DFT results

Compound  Space group  Method  Remark  Result
KVO2(OH)2  Fdd2  r²SCAN  -  electron self-trapping energy 1.40 eV; energy of the self-trapped electron level below the conduction band edge 3.50 eV; V-site electron polaron level below the conduction band edge 3.50 eV
CsMoO3(OH)  P2_1/c  r²SCAN  -  electron self-trapping energy 1.59 eV; energy of the self-trapped electron level below the conduction band edge 3.32 eV; Mo-site electron polaron level below the conduction band edge 3.32 eV
caesium lithium tungstate (CsLiWO4)  I-4  r²SCAN  -  electron self-trapping energy 1.05 eV; energy of the self-trapped electron level below the conduction band edge 2.76 eV; W-site electron polaron level below the conduction band edge 2.76 eV
trisodium vanadate (Na3VO4)  Pnma  r²SCAN  -  electron self-trapping energy 0.92 eV; energy of the self-trapped electron level below the conduction band edge 2.11 eV; V-site electron polaron level below the conduction band edge 2.11 eV
Sr2BiGaO6  R-3  r²SCAN  no self-trapped carrier was found  electron self-trapping energy 0.00 eV
tribarium phosphate (Ba3(PO4)2)  R-3m  r²SCAN  -  electron self-trapping energy 0.45 eV; energy of the self-trapped electron level below the conduction band edge 1.33 eV
orthorhombic rubidium molybdate  Pnma  r²SCAN  -  electron self-trapping energy 1.07 eV; energy of the self-trapped electron level below the conduction band edge 2.39 eV; Mo-site electron polaron level below the conduction band edge 2.39 eV
RbKWO4  C2/m  r²SCAN  -  electron self-trapping energy 0.94 eV; energy of the self-trapped electron level below the conduction band edge 2.52 eV; W-site electron polaron level below the conduction band edge 2.52 eV
sodium molybdate (Na2MoO4)  Cmcm  r²SCAN  -  electron self-trapping energy 1.14 eV; energy of the self-trapped electron level below the conduction band edge 2.50 eV; Mo-site electron polaron level below the conduction band edge 2.50 eV